Simulation summary

compound  case  functional  remark  thermodynamic transition level ε(+4/+3) relative to the valence band maximum of amorphous ZrO₂ [eV]
V_O–2H complex near the interface of a-ZrO₂ on a-Al₂O₃  0.1 Å into the amorphous Al2O3 from interface 1  HISS  one site in one model; a metastable level in HSE06; the passivant doesn't stay bonded at the defect; the defect moves or rebonds away from this site; its depth differs with its charge; the same calculation in HSE06 missed its lab check  4.59